| formula | symmetry | case | theory | remark | result |
|---|---|---|---|---|---|
| Sr2CuZnO2Se2 | P3m1, no. 156 | T = 300 K | r²SCAN | - | phononic part of the thermal conductivity 3.8 W/m·K; lattice thermal conductivity κ_l in the absence of isotopic disorder 3.8 W/m·K; κ_ph with boundary scattering for 100 nm grains 2.8 W/m·K; phonon thermal diffusivity D_ph 2.0 mm²/s; heat capacity at constant volume (C_v) 1.86 MJ/(m³ K); heat-capacity-weighted relative anharmonic linewidth (% of phonon frequency) 1.8 |
| BaMg2Si2O7 | C2/c | at 600 K | r²SCAN | - | lattice thermal conductivity κ_L of an individual 100 nm crystallite along the a axis 1.0 W/m·K; grain-interior phonon thermal conductivity parallel to b at 100 nm grain size 1.6 W/m·K; lattice contribution to the thermal conductivity along c within one grain of size 100 nm 1.3 W/m·K |
| CaMg2ZnF8 | Cmmm, no. 65 | free holes | r2SCAN+SOC | - | thermopower at 600 K for a doping level of 1e+18 cm⁻³ 865 μV K⁻¹; thermopower at 600 K for a doping level of 1e+19 cm⁻³ 666 μV K⁻¹; thermopower at 600 K for a doping level of 1e+20 cm⁻³ 468 μV K⁻¹; thermopower at 600 K for a doping level of 1e+21 cm⁻³ 270 μV K⁻¹ |
| LaAs2P3 | P2_1/m, no. 11 | T = 600 K | r²SCAN | - | lattice thermal conductivity κ_L of an individual 100 nm crystallite along the a axis 0.61 W/m·K; grain-interior phonon thermal conductivity parallel to b at 100 nm grain size 1.4 W/m·K; lattice contribution to the thermal conductivity along c within one grain of size 100 nm 1.2 W/m·K |
| ScAuSi | P-6m2 | holes | r2SCAN+SOC | The undoped crystal's own electrons and holes change the coefficient by 10 μV/K or more up to 10²⁰ per cm³ at 300 K, up to 10²⁰ at 600 K and up to 10²⁰ at 900 K, and the second set's often at heavier doping and lower temperature too. Those values, of which some even have their sign reversed, hang on the overlap, and on giving electrons and holes the same relaxation time. r2SCAN can close a real gap. HSE06 gives these bands no gap | thermopower at 300 K for a doping level of 1e+18 cm⁻³ -3 μV K⁻¹; thermopower at 300 K for a doping level of 1e+19 cm⁻³ -3 μV K⁻¹; thermopower at 300 K for a doping level of 1e+20 cm⁻³ 0 μV K⁻¹; thermopower at 300 K for a doping level of 1e+21 cm⁻³ 6 μV K⁻¹ |
| benitoite (BaTiSi3O9) | - | - | r²SCAN | - | ω_max 1135 cm-1; phonon band centre 480 cm-1; T_D derived from the average phonon frequency 921 K; width of the largest phonon bandgap 111 cm-1; zero-point energy (ZPE) 89.2 meV per atom; specific heat at constant volume at 298 K 0.553 J g⁻¹ K⁻¹ |
| Be2TeSe | I-42d, no. 122 | - | r²SCAN | signs depend on the cell's orientation | NLO coefficient d14 -4.64 pm/V |
| Li4TaNb3O12 | R3, no. 146 | free holes | HSE06+SOC | - | thermopower at 900 K for a doping level of 1e+18 cm⁻³ 887 μV K⁻¹; thermopower at 900 K for a doping level of 1e+19 cm⁻³ 689 μV K⁻¹; thermopower at 900 K for a doping level of 1e+20 cm⁻³ 491 μV K⁻¹; thermopower at 900 K for a doping level of 1e+21 cm⁻³ 295 μV K⁻¹ |
| Sr2NCl | R-3m | at 300 K | r²SCAN | - | phonon frequency below which 50% of the heat is carried for a grain size of 100 nm 85 cm-1; phonon frequency below which 90% of the heat is carried for a grain size of 100 nm 152 cm-1 |
| Ba3FeRu2O9 | P6_3/mmc, no. 194 | - | r2SCAN+U | - | Ba RMS displacement per axis at 298 K 0.080 angstrom; Fe RMS displacement per axis at 298 K 0.068 angstrom; Ru RMS displacement per axis at 298 K 0.057 angstrom; O RMS displacement per axis at 298 K 0.083 angstrom |
| InMo4S8 | F-43m, no. 216 | - | r²SCAN | - | spontaneous magnetization 0.048 T |
| Rb2CaEuSb2 | P-4m2, no. 115 | - | r2SCAN+rVV10 | - | Rb RMS displacement per axis at 298 K 0.196 angstrom; Ca RMS displacement per axis at 298 K 0.130 angstrom; Eu RMS displacement per axis at 298 K 0.128 angstrom; Sb RMS displacement per axis at 298 K 0.130 angstrom |